Na11Pd2Au7 in Cm; r2SCAN meta-GGA; volume per atom 21 Å3/atom
orthorhombic vanadium molybdenum ruthenium phosphide V2MoRuP4 in Fmm2; r2SCAN meta-GGA; volume per atom 14 Å3/atom